Computed values

Within r²SCAN, Zr2PdAuGa2 (space group P-3m1) (2 + 2 superlattice) is found to have a mass density of 9.776 g/cm3, an avg. NN distance rNN of 2.704 Å, a lattice parameter along the a axis of 4.471 Å, a unit-cell edge length c of 12.27 Å, an average distance from Pd to its 11 nearest neighbors of 2.850 Å and an average distance from Au to its 11 nearest neighbors of 2.968 Å.
WIr2 (space group #12) was studied in r²SCAN+D3(BJ), where its average volume per atom equals 14.5 Å^3/atom.